compound & system & method & remark & dipole change Δμ per cell along the outward surface normal (adsorbed-product state minus starting surface) [e Å] \\
\hline
Si(100)-(2×1), with one H on each dimer atom & etch step (*Si)2(*SiH)SiF + HF(g) → (*Si)(*SiH)SiF2 + *SiH (HF breaking the Si-Si back bond; doped with As; As in place of a subsurface Si, two bonds from the site), 1.18 nm² cell & r2SCAN+rVV10 & a state is metallic, and so sensitive to the k-mesh; for very heavy doping, and the dopant's effect is uncertain by about 0.1 eV & -0.06 \\